SrLiZn (P4/nmm) | DFT (r2SCAN) | lowest zone-centre optic mode frequency (negative when imaginary) 66.55 cm⁻¹
RuSn2 (I4/mcm) | hybrid DFT (HSE06) | lowest zone-centre optic mode frequency (negative when imaginary) 92.10 cm⁻¹
cubic Lu₂NiZn (Fm3̄m, #225) | DFT (PBEsol) | lowest zone-centre optic mode frequency (negative when imaginary) 77.80 cm⁻¹ | conduction-electron mean free path at 300 K 6.725 nm
cubic Rh₇Sn (Fm3̄m, #225) | HSE12s | lowest zone-centre optic mode frequency (negative when imaginary) 110.2 cm⁻¹